First-principles data

crystal & symmetry & system & functional & remark & result \\
\hline
Ag₄Zn & C2/m, no. 12 & - & BLYP & doubtful: it includes the strain energy of another functional's geometry & formation energy from the elements 0.1 eV per atom \\
MoNbW₄ & P3m1, no. 156 & neutral W vacancy (next to 3 Mo, 2 Nb and 3 W), 36-atom cell & HSE06 & - & DOS within ~0.4 eV of EF 0.393 states/eV per atom \\
Sc4Zn3Si & R-3m & (10-10) surface, 5.4 Å film & r2SCAN+D3(BJ) & - & DOS within ~0.2 eV of EF 0.929 states/eV per atom \\
AsNiPZr₂ & P6₃/mmc, no. 194 & - & HSE06 & - & calculated electronic band gap 0.0 eV \\